crystal & space group & system & functional & mean atomic volume [Å³ per atom] \\
\hline
tetragonal Mo2Ti2N3 & I4/mmm & - & PET-OMat-S (machine-learned potential) & 10.7 \\
trigonal AlYI & P-3m1 & - & vdW-DF2 & 32.0 \\
trigonal Ta2SrPb3O9 & P-3m1 & - & SevenNet-l3i5 (machine-learned potential) & 16.1 \\
CsIF6 & R-3m & - & r²SCAN & 19.8 \\
AuNbN2 & R-3m & - & TM & 13.2 \\
hexagonal Co3Ge & P63/mmc & - & PET-OMat-S (machine-learned potential) & 11.3 \\
monoclinic AlGaN2 & Cm & (100) in-plane biaxial strain of +1.5% & MACE-MPA-0 (machine-learned potential) & 11.5 \\
MgCdSeTe & R3m & - & HSE & 30.8 \\
rhombohedral Pb3BeTe3S & R3m & - & r²SCAN & 34.3 \\
tetragonal PbMg4P2As2 & P4/mmm & - & rSCAN & 24.5 \\
monoclinic Ni2Ir2Ge3Si & Pm & - & PET-MAD-S 1.6 (machine-learned potential) & 14.4 \\
monoclinic Ta3BaO8 & C2/m & - & BEEF-vdW & 18.3 \\